Calculated properties

## Al$_3$Ir (P6$_3$/mmc, #194), unsupported nanowire of diameter 0.79 nm with its axis along [10$\bar{1}$0], made, 24 atoms per repeat, as Al18Ir6
DFT (r2SCAN) results
mean change in bond length after relaxation, relative to the as-cut structure: -0.8 %
maximum transverse internuclear separation d$_{max}$ in the wire: 7.3 Å

## Al$_3$Hf (I4/mmm, #139), unsupported nanowire of diameter 0.48 nm with its axis along [110], made, D022 structure, 6 atoms per repeat, as Al4Hf2
DFT (r2SCAN) results
remark: partly reconstructed from the ideal cut; magnetic here, unlike the bulk, perhaps spuriously
mean change in bond length after relaxation, relative to the as-cut structure: -1.5 %
maximum transverse internuclear separation d$_{max}$ in the wire: 3.6 Å

## rhodium silicide (Pnma, #62), unsupported nanowire of diameter 0.84 nm with its axis along [001], made, 26 atoms per repeat, as Rh13Si13
DFT (r2SCAN) results
remark: partly reconstructed from the ideal cut
mean change in bond length after relaxation, relative to the as-cut structure: -0.6 %
maximum transverse internuclear separation d$_{max}$ in the wire: 7.5 Å